Computed values

PET-OMat-S (machine-learned potential) predicts that Mo₃V₂ (#166) has an E_f of -0.1 eV per atom. DFT (r2SCAN) predicts that Sc2InYN4 (P4mm) has a volume of 13 Å^3/atom. LDA (VWN) gives VW (#227) (biaxial ε_∥ = +1.5%, (111) plane) a calculated band gap of 0.0 eV. DFT-PBEsol predicts that Ag₅Sr (#191) (biaxial ε_∥ = +3%, (11-20) plane) has a DOS within ~0.2 eV of E_F of 0.390 states/eV per atom and a half-trace of the in-plane stress tensor (compression negative) of 3.397 GPa. MS0 predicts that ZrRhBi (F-43m) has an E_f of -0.9 eV per atom. DFT (r2SCAN) predicts that Al₄As₃Sb (#38) has a lowest optical phonon frequency at Γ (imaginary shown as negative) of 61.98 cm-1, a directionally averaged lattice thermal conductivity κ_L at room temperature of 49.16 W m⁻¹ K⁻¹ and an average κ_L at room temperature (isotopically pure) of 49.97 W m⁻¹ K⁻¹. r²SCAN+D3(BJ)-ATM gives Cl₆Cs₂InLi (#164) a calculated band gap of 4.2 eV. PET-OMat-S (machine-learned potential) gives ScZrGa (I4mm) an arithmetic mean of the Voigt and Reuss shear moduli of 33.19 GPa, an aggregate Young's modulus Y (VRH) of 87.34 GPa, a C11 of 113.9 GPa, a C12 of 46.95 GPa, a C13 of 74.69 GPa and a C33 of 90.60 GPa. WC gives C₂SiTi (#156) a volume of 12 Å^3/atom. DFT-PBEsol gives AlGaN₂ (#156) (remark: without LO-TO splitting) a highest Γ-point phonon frequency of 700 cm-1. hybrid DFT (HSE06) predicts that C49 zirconium disilicide (-1.5% strain applied along the [100] axis) (remark: without LO-TO splitting) has a highest Γ-point phonon frequency of 458 cm-1. r²SCAN+D3(BJ)-ATM predicts that BrI₃In₄O₄ (#8) has a volume of 23 Å^3/atom.